First-principles data

Calculations on CaGa2Si2 in P63/mmc with MS0 (remark: doubtful: it includes the strain energy of another functional's geometry) yield a formation energy from the elements of -0.09 eV atom⁻¹. With HSE06, we obtain for La<sub>2</sub>NiZn in Amm2 (under biaxial strain of +3% in the (001) plane, other dimensions fixed) (remark: without LO-TO splitting) a highest optical phonon frequency at Γ of 161 1/cm.